First-principles data

Q: What does HSE06 give for the carbon interstitial in diamond cubic Si [Fd-3m, cubic] (charge -1, spin 1/2, about Cs symmetry, nucleus: Si with 4 Si at 2.33 to 2.36 Å, 5.49 Å from the atom with the most spin, mean of 2 alike) (remark: the isotropic part lacks core polarization)?
A: The ²⁹Si A-tensor principal component of least magnitude is -19.8 MHz, the middle principal silicon-29 HFC value by magnitude is -19.8 MHz and the ²⁹Si HF tensor principal value Aii (largest in magnitude) is -22.2 MHz.

Q: What does HSE06 give for substitutional fluorine on the carbon site in 4H-SiC (4H polytype, charge +2, spin 1/2, on the quasi-cubic site of C, about Cs symmetry, nucleus: Si with 4 C at 1.87 to 1.89 Å, 3.08 Å from the atom with the most spin) (remark: this charge is never the stable one; the isotropic part lacks core polarization)?
A: The ²⁹Si A-tensor principal component of least magnitude is -24.4 MHz, the middle principal silicon-29 HFC value by magnitude is -25.0 MHz and the ²⁹Si HF tensor principal value Aii (largest in magnitude) is -26.8 MHz.